| Crystal | System | Theory | Remark | Result |
|---|---|---|---|---|
| bare TiN(100) | reaction Hhfac → hfac* + H* (by O-H scission, with the H going to the surface's N; Hhfac = hexafluoroacetylacetone (enol)), 1.16 nm² cell | r2SCAN+rVV10 | - | r(H–N) for the bond formed, product structure 1.03 angstrom |
| β-Si3N4(0001) with surface group densities of 6.0 nm⁻² (OH) and 6.0 nm⁻² (NH) | reaction AcOH → OAc* + H* (by O-H scission, opening one of the surface's Si-N bonds; AcOH = acetic acid), cell footprint 1.50 nm² | r2SCAN+rVV10 | the slab has a lower form | r(H–N) for the bond formed, product structure 1.01 angstrom; r(O–Si) for the bond formed, product structure 1.72 angstrom |